cubic TiP2O7 (Pa-3): calculated and measured properties

Lattice constant a: lab: 7.8 Å (K6_1); 7.82 Å (K6_1 type) | calculated: DFT-PBEsol 8.163 Å